Calculated properties

[r2SCAN] Ag2ZnBi (#123): CIE 1976 lightness = 88, a* coordinate in CIELAB color space = -1, CIE 1976 b* coordinate = -3, C*ab = 3
[r2SCAN] MgTa5Ir6 (#71): CIE 1976 lightness = 80, a* coordinate in CIELAB color space = 1, CIE 1976 b* coordinate = 2, C*ab = 2
[r2SCAN+rVV10] Tl8HgO4 (#12): CIE 1976 lightness = 63, a* coordinate in CIELAB color space = 1, CIE 1976 b* coordinate = 0.00, C*ab = 1
[r2SCAN] Y2Ni3Al (P63/mmc): CIE 1976 lightness = 82, a* coordinate in CIELAB color space = 2, CIE 1976 b* coordinate = 4, C*ab = 4
[r2SCAN] TiNi6Sn (#123): CIE 1976 lightness = 83, a* coordinate in CIELAB color space = 1, CIE 1976 b* coordinate = 3, C*ab = 3
[r2SCAN] Ag4Au4Bi (#139): CIE 1976 lightness = 87, a* coordinate in CIELAB color space = 0.00, CIE 1976 b* coordinate = 6, C*ab = 6
[r2SCAN] ScHfPd4Ga2 (P-6m2): CIE 1976 lightness = 66, a* coordinate in CIELAB color space = 8, CIE 1976 b* coordinate = -13, C*ab = 15
[r2SCAN] Zr2GeTe (#160): CIE 1976 lightness = 74, a* coordinate in CIELAB color space = -1, CIE 1976 b* coordinate = 2, C*ab = 2
[r2SCAN] V4Ni5 (I4/mmm): CIE 1976 lightness = 84, a* coordinate in CIELAB color space = -1, CIE 1976 b* coordinate = 1, C*ab = 2
[r2SCAN] Hg2(HF2)F4 (#12): CIE 1976 lightness = 55, a* coordinate in CIELAB color space = 9, CIE 1976 b* coordinate = 30, C*ab = 31
[r2SCAN] FeCo7 (#71): CIE 1976 lightness = 75, a* coordinate in CIELAB color space = -2, CIE 1976 b* coordinate = -6, C*ab = 6
[r2SCAN] HfTa5Mo6 (#71): CIE 1976 lightness = 76, a* coordinate in CIELAB color space = 1, CIE 1976 b* coordinate = 2, C*ab = 3
[r2SCAN] Sc8AsSe3S4 (#166): CIE 1976 lightness = 64, a* coordinate in CIELAB color space = 16, CIE 1976 b* coordinate = 25, C*ab = 30
[r2SCAN] Pd2Tl (#62): CIE 1976 lightness = 81, a* coordinate in CIELAB color space = 1, CIE 1976 b* coordinate = 5, C*ab = 5
[r2SCAN] AuSb2Se (#12): CIE 1976 lightness = 94, a* coordinate in CIELAB color space = 0.00, CIE 1976 b* coordinate = 5, C*ab = 5
[r2SCAN] hexagonal VB2: CIE 1976 lightness = 75, a* coordinate in CIELAB color space = 8, CIE 1976 b* coordinate = 1, C*ab = 8
[r2SCAN] Pd5Cu4Al (#123): CIE 1976 lightness = 83, a* coordinate in CIELAB color space = 1, CIE 1976 b* coordinate = 5, C*ab = 6
[r2SCAN] Nb2RuAu (#139): CIE 1976 lightness = 84, a* coordinate in CIELAB color space = -2, CIE 1976 b* coordinate = 4, C*ab = 5
[r2SCAN] ScAg2In4 (P4/mmm): CIE 1976 lightness = 82, a* coordinate in CIELAB color space = 1, CIE 1976 b* coordinate = 1, C*ab = 1
[r2SCAN] BaSr2LaPt (#123): CIE 1976 lightness = 77, a* coordinate in CIELAB color space = -3, CIE 1976 b* coordinate = 6, C*ab = 7
[r2SCAN] NiZn2Al6 (P-62m): CIE 1976 lightness = 89, a* coordinate in CIELAB color space = 2, CIE 1976 b* coordinate = -4, C*ab = 4
[r2SCAN] Rh3In (#139): CIE 1976 lightness = 86, a* coordinate in CIELAB color space = 1, CIE 1976 b* coordinate = 0.00, C*ab = 1
[r2SCAN] PrZn3 (#62): CIE 1976 lightness = 79, a* coordinate in CIELAB color space = 3, CIE 1976 b* coordinate = -1, C*ab = 3
[r2SCAN] Sr2RhCu3Ga4 (P-4m2): CIE 1976 lightness = 85, a* coordinate in CIELAB color space = 3, CIE 1976 b* coordinate = 6, C*ab = 7
[r2SCAN+rVV10] Ca2Sb (#129): CIE 1976 lightness = 64, a* coordinate in CIELAB color space = 2, CIE 1976 b* coordinate = -4, C*ab = 5
[r2SCAN] YAg4 (#87): CIE 1976 lightness = 83, a* coordinate in CIELAB color space = 2, CIE 1976 b* coordinate = 5, C*ab = 6
[r2SCAN] RhPd2AgIn4 (R-3m): CIE 1976 lightness = 76, a* coordinate in CIELAB color space = 4, CIE 1976 b* coordinate = 6, C*ab = 8
[r2SCAN] Ca2Ag5Zn (Cmcm): CIE 1976 lightness = 92, a* coordinate in CIELAB color space = -1, CIE 1976 b* coordinate = 2, C*ab = 2
[r2SCAN] Zr5TaRu6 (Immm): CIE 1976 lightness = 76, a* coordinate in CIELAB color space = 1, CIE 1976 b* coordinate = 0.00, C*ab = 1
[r2SCAN] CaMgPt (#189): CIE 1976 lightness = 85, a* coordinate in CIELAB color space = -6, CIE 1976 b* coordinate = 14, C*ab = 15
[r2SCAN] La3NiGa10 (#47): CIE 1976 lightness = 78, a* coordinate in CIELAB color space = 1, CIE 1976 b* coordinate = 1, C*ab = 1
[r2SCAN] Ca2RhGe2 (#12): CIE 1976 lightness = 73, a* coordinate in CIELAB color space = 0.00, CIE 1976 b* coordinate = 1, C*ab = 1